DFT results

[GGA-PBE] monoclinic Zr2CoP in P21/m: mean nearest-neighbour (NN) distance of zirconium for a coordination number of 7 = 2.750 angstrom